Simulation summary

Pb7SnS6Se2 [P2/m], +3% biaxial strain in the (100) plane
functional: hybrid DFT (HSE06)
lattice constant a: 7.182 Å
lattice constant b: 4.368 Å
lattice constant c: 14.50 Å
density: 7.097 g/cm³
mean distance to the nearest neighbour: 2.978 Å
shortest distance from Pb to its first shell of neighbours: 2.944 Å

Cd4Hg3Se3Te4 [R3m]
functional: PET-OMAD-S (machine-learned potential)
bulk modulus: 45 GPa

Sr2CrNbO6 [Fm-3m], spin polarization neglected
functional: DFT (PBEsol)
volume: 11.8 Å³/atom

AgCuF3 [Pm-3m]
functional: DFT (r2SCAN)
formation energy: -1.51 eV/atom